DFT results

Crystal, Case, Theory, Remark, Result
"O-terminated TiN(111) (a complete O layer on the sites of the next N layer, H on a third of the O) carrying the product of O-H* + MoO2Br2 → O-MoO2Br* + HBr", "reaction MoO2Br* + H2 → MoHOBr(OH)*, 0.93 nm² periodic slab, gas held at 10 Pa", transition-state theory on optB88-vdW//r2SCAN+rVV10, not checked against measurements; a higher saddle may lie on the way; other bonds change too; the reference surface relaxed to a lower form, "Arrhenius activation energy of the reaction from the adsorbed state (250 °C) 1.36 eV; log10 of the rate constant of the reaction from the adsorbed state in s⁻¹ (250 °C) -3.7; log10 of the reverse rate constant in s⁻¹ (250 °C) 3.7; log10 of the forward rate per site in s⁻¹, ignoring the reverse reaction (250 °C) -10.4"
molybdenum (110) surface with an ordered (2×1) oxygen adlayer in three-fold hollows at half-monolayer coverage, "reaction Ru(EtCp)2 → C14H17Ru* + H* (by C-H scission, on the surface's metal atoms; Ru(EtCp)2 = bis(ethylcyclopentadienyl)ruthenium) at a full inhibitor layer of aniline (bound by aniline → C6H6N* + ½ H2; 3.9 per nm²), 1.82 nm² periodic slab, gas held at 10 Pa", transition-state theory on r2SCAN+rVV10, not checked against measurements; with estimated vibrations, Arrhenius activation energy of the reaction from the adsorbed state (250 °C) 3.01 eV; log10 of the prefactor of the reaction from the adsorbed state in s⁻¹ (250 °C) 13.5; log10 of the rate constant of the reaction from the adsorbed state in s⁻¹ (250 °C) -15.5; log10 of the reverse rate constant in s⁻¹ (250 °C) 8.4; log10 of the reaction probability per collision (250 °C) -28.0
clean (111) surface of copper, "reaction HfCp(NMe2)3 → C11H22HfN3* + H* (by C-H scission; HfCp(NMe2)3 = (cyclopentadienyl)tris(dimethylamido)hafnium) at a full inhibitor layer of (dimethylamino)dimethyl(octyl)silane (bound by SiMe2(nOct)(NMe2) → SiC12H28N* + ½ H2; 1.3 per nm²), less one molecule per cell,, 1.48 nm² periodic slab, gas held at 10 Pa", transition-state theory on r2SCAN+rVV10, not checked against measurements; with estimated vibrations, Arrhenius activation energy of the reaction from the adsorbed state (250 °C) 0.54 eV; log10 of the prefactor of the reaction from the adsorbed state in s⁻¹ (250 °C) 12.7; log10 of the rate constant of the reaction from the adsorbed state in s⁻¹ (250 °C) 7.6; log10 of the reverse rate constant in s⁻¹ (250 °C) 9.9; log10 of the reaction probability per collision (250 °C) 0.0
chlorinated monoclinic HfO2(-111) slab with a terminal Cl density of 2.3 nm⁻² and a bridging Cl density of 6.9 nm⁻², "reaction Ru(dmbd)(CO)3 → Ru(dmbd)(CO)2* + CO (Ru(dmbd)(CO)3 = tricarbonyl(2,3-dimethylbutadiene)ruthenium), 1.31 nm² periodic slab, gas held at 10 Pa", transition-state theory on rev-vdW-DF2//r2SCAN+rVV10, this method missed its lab check on sticking probabilities; includes the strain of a crowded layer, Arrhenius activation energy of the reaction from the adsorbed state (250 °C) 1.66 eV; log10 of the rate constant of the reaction from the adsorbed state in s⁻¹ (250 °C) -2.0; log10 of the reverse rate constant in s⁻¹ (250 °C) 9.1; log10 of the reaction probability per collision (250 °C) -16.2
(2×1)-reconstructed Si(100) with each dimer capped by one OH and one H (OH groups all on the same side of the row), "reaction Ru(tmm)(CO)3 → Ru(tmm)(CO)2* + CO (Ru(tmm)(CO)3 = tricarbonyl(trimethylenemethane)ruthenium), 1.18 nm² periodic slab, gas held at 10 Pa", transition-state theory on optB88-vdW//r2SCAN+rVV10, r2SCAN+rVV10 missed its lab check on sticking probabilities, Arrhenius activation energy of the reaction from the adsorbed state (250 °C) 1.59 eV; log10 of the rate constant of the reaction from the adsorbed state in s⁻¹ (250 °C) -2.3; log10 of the reverse rate constant in s⁻¹ (250 °C) 8.8; log10 of the reaction probability per collision (250 °C) -14.2
clean (110) surface of tungsten, "reaction HfCl4 → HfCl3* + Cl* at a full inhibitor layer of ethanol (bound by EtOH → C2H5O* + ½ H2; 6.7 per nm²), less one molecule per cell,, 1.48 nm² periodic slab, gas held at 10 Pa", transition-state theory on r2SCAN+rVV10, "not checked against measurements; from a constrained structure, not a true saddle; the inhibitors move aside, over an unknown barrier; the reference layer relaxed to a lower form; the top may be a constrained point on the way into the layer; with estimated vibrations", Arrhenius activation energy of the reaction from the adsorbed state (250 °C) 0.39 eV; log10 of the prefactor of the reaction from the adsorbed state in s⁻¹ (250 °C) 11.6
methylated amorphous SiO2 with 2.8 Si-CH3/nm² and 1.4 OH/nm² (model of SiOCH), "reaction O-H* + Ni(dmap)2 → O-Ni(dmap)* + Hdmap (Ni(dmap)2 = bis(1-dimethylamino-2-propoxo)nickel), 1.45 nm² periodic slab, gas held at 10 Pa", transition-state theory on r2SCAN+rVV10, this method missed its lab check on sticking probabilities; a lower path may exist; a spin crossing wasn't calculated; one patch of a glass that a learned potential made; the slab may have a lower form, Arrhenius activation energy of the reaction from the adsorbed state (250 °C) 0.35 eV; log10 of the prefactor of the reaction from the adsorbed state in s⁻¹ (250 °C) 14.0; log10 of the rate constant of the reaction from the adsorbed state in s⁻¹ (250 °C) 10.6; log10 of the reverse rate constant in s⁻¹ (250 °C) 11.3; log10 of the reaction probability per collision (250 °C) -0.5
OH-terminated amorphous InGaZnO4 (6.9 OH nm⁻²), "reaction MoOCl4 → MoOCl3* + Cl*, 1.16 nm² periodic slab, gas held at 10 Pa", transition-state theory on r2SCAN+rVV10, this method missed its lab check on sticking probabilities; a higher saddle may lie on the way; includes a rearrangement of the surface; one patch of a glass that a learned potential made; other bonds change too; the adsorbed molecule has a nearly broken bond; the slab has a lower form, "Arrhenius activation energy of the reaction from the adsorbed state (250 °C) 0.46 eV; log10 of the prefactor of the reaction from the adsorbed state in s⁻¹ (250 °C) 11.8; log10 of the rate constant of the reaction from the adsorbed state in s⁻¹ (250 °C) 7.4; log10 of the forward rate per site in s⁻¹, ignoring the reverse reaction (250 °C) 4.2"
product state of O-H* + RuCp2 → O-Ru(C5H5)* + CpH on amorphous Ta2O5 with 4.7 OH per nm², "reaction Ru(C5H5)* + H2 → RuH(C5H5)* + H* (with that H on an atom that held the fragment), 1.27 nm² periodic slab, gas held at 10 Pa", transition-state theory on HSE06-D3(BJ)//r2SCAN+rVV10, not checked against measurements; a bond of the adsorbed molecule is much longer than in the gas; one patch of a glass that a learned potential made; the adsorbed and transition states count from slightly different forms of the surface; the slab has a lower form, "Arrhenius activation energy of the reaction from the adsorbed state (250 °C) 1.20 eV; log10 of the rate constant of the reaction from the adsorbed state in s⁻¹ (250 °C) 1.4; log10 of the forward rate per site in s⁻¹, ignoring the reverse reaction (250 °C) -4.8"
clean (0001) surface of ruthenium, "reaction CH3S* + H2 → MeSH + H* at a full inhibitor layer of methanethiol (bound by MeSH → CH3S* + ½ H2; 6.3 per nm²), 1.57 nm² periodic slab, gas held at 10 Pa", transition-state theory on rev-vdW-DF2//r2SCAN+rVV10, r2SCAN+rVV10 missed its lab check on layers' densities and losses, Arrhenius activation energy of the reaction from the adsorbed state (250 °C) 0.69 eV; log10 of the rate constant of the reaction from the adsorbed state in s⁻¹ (250 °C) 6.1; log10 of the reverse rate constant in s⁻¹ (250 °C) 12.6; Arrhenius activation energy of desorption of the gaseous product (250 °C) 0.85 eV; log10 of the rate constant of desorption of the gaseous product in s⁻¹ (250 °C) 9.0; log10 of the reaction probability per collision (250 °C) -11.8
"amorphous Si3N4 with 4.3 NH2 and 4.3 NH per nm², carrying the product of N-H* + Ru(EtCp)(NC4H4) → N-Ru(EtCp)* + pyrrole", "reaction Ru(EtCp)* + H2 → RuH(EtCp)* + H* (with that H on an atom that held the fragment), 1.16 nm² periodic slab, gas held at 10 Pa", transition-state theory on optB88-vdW//r2SCAN+rVV10, not checked against measurements; a higher saddle may lie on the way; a lower path may exist; its edge-sharing tetrahedra may be unusually reactive; one patch of a glass that a learned potential made; the precursor's own reaction is doubtful; the slab has a lower form, "Arrhenius activation energy of the reaction from the adsorbed state (250 °C) 1.05 eV; log10 of the rate constant of the reaction from the adsorbed state in s⁻¹ (250 °C) 0.3; log10 of the reverse rate constant in s⁻¹ (250 °C) 4.3; log10 of the forward rate per site in s⁻¹, ignoring the reverse reaction (250 °C) -6.9"
amorphous WO3 with 4.1 OH/nm² (model of the native oxide on W), "reaction O-H* + Ru(EtCp)(dmpd) → O-Ru(EtCp)* + Hdmpd (Ru(EtCp)(dmpd) = (2,4-dimethylpentadienyl)(ethylcyclopentadienyl)ruthenium), 1.46 nm² periodic slab, gas held at 10 Pa", transition-state theory on HSE06-D3(BJ)//r2SCAN+rVV10, r2SCAN+rVV10 missed its lab check on sticking probabilities; a lower path may exist; one patch of a glass that a learned potential made; the saddle may be that of another motion, Arrhenius activation energy of the reaction from the adsorbed state (250 °C) 0.27 eV; log10 of the rate constant of the reaction from the adsorbed state in s⁻¹ (250 °C) 10.3; log10 of the reverse rate constant in s⁻¹ (250 °C) 10.7; log10 of the reaction probability per collision (250 °C) -0.1
bare Co(0001), "reaction C2H3O2* + H2O → AcOH + OH* at a full inhibitor layer of acetic acid (bound by AcOH → C2H3O2* + ½ H2; 6.8 per nm²), 1.47 nm² cell, gas at 10 Pa", transition-state theory on r2SCAN+rVV10, "this method missed its lab check on layers' densities and losses; an upper limit; from a constrained structure, not a true saddle; with estimated vibrations", Arrhenius activation energy of the reaction from the adsorbed state (250 °C) 0.67 eV; log10 of the prefactor of the reaction from the adsorbed state in s⁻¹ (250 °C) 15.2; log10 of the rate constant of the reaction from the adsorbed state in s⁻¹ (250 °C) 8.7; log10 of the reaction probability per collision (250 °C) -2.7
amorphous MoO3 with 4.1 OH per nm² (a model of molybdenum's native oxide), "reaction Mo(PhEt)2 → Mo(PhEt)* + PhEt (Mo(PhEt)2 = bis(ethylbenzene)molybdenum), 1.46 nm² cell, gas at 10 Pa", transition-state theory on HSE06-D3(BJ)//r2SCAN+rVV10, "r2SCAN+rVV10 missed its lab check on sticking probabilities; a lower path may exist; an upper limit; from a constrained structure, not a true saddle; one patch of a glass that a learned potential made; with estimated vibrations", Arrhenius activation energy of the reaction from the adsorbed state (250 °C) 0.95 eV; log10 of the rate constant of the reaction from the adsorbed state in s⁻¹ (250 °C) 3.4; log10 of the reaction probability per collision (250 °C) 0.0
"Cu2O(100) with 5.6 bridging OH/nm² standing in for copper's native oxide, carrying the product of the reaction O-H* + MoOCl4 → O-MoOCl3* + HCl", "reaction MoOCl3* + H2 → MoHOCl2* + HCl, 1.43 nm² periodic slab, gas held at 10 Pa", transition-state theory on rev-vdW-DF2//r2SCAN+rVV10, not checked against measurements; the precursor's own reaction is doubtful, Arrhenius activation energy of the reaction from the adsorbed state (250 °C) 0.99 eV; log10 of the rate constant of the reaction from the adsorbed state in s⁻¹ (250 °C) 0.2; log10 of the reverse rate constant in s⁻¹ (250 °C) 11.9; Arrhenius activation energy of desorption of the gaseous product (250 °C) 0.24 eV; log10 of the rate constant of desorption of the gaseous product in s⁻¹ (250 °C) 12.5; log10 of the reaction probability per collision (250 °C) -12.2
clean amorphous Al2O3, "reaction HfCl4 → HfCl3* + Cl* at a full inhibitor layer of aniline (bound by aniline → C6H6N* + H*; 2.7 per nm²), less one molecule per cell,, 1.11 nm² periodic slab, gas held at 10 Pa", transition-state theory on rev-vdW-DF2//r2SCAN+rVV10, not checked against measurements; one patch of a glass that a learned potential made; with estimated vibrations, "Arrhenius activation energy of the reaction from the adsorbed state (250 °C) 1.01 eV; log10 of the rate constant of the reaction from the adsorbed state in s⁻¹ (250 °C) 3.4; log10 of the reverse rate constant in s⁻¹ (250 °C) 4.3; log10 of the forward rate per site in s⁻¹, ignoring the reverse reaction (250 °C) 3.2"